Q: What does HSE06 ΔSCF on r²SCAN geometries give for the N_{O}-V_{O} associate in alpha-aluminum(III) oxide (space group R-3c) (charge -1, atom: Al with 4 O at 1.86 to 2.02 Å and 1 N at 1.88 Å, 1.9 Å from the defect) (remark: such values missed their lab check, which had only other elements)?
A: The Al 2p core-level shift (CLS) referenced to the ideal bulk crystal is -1.26 eV.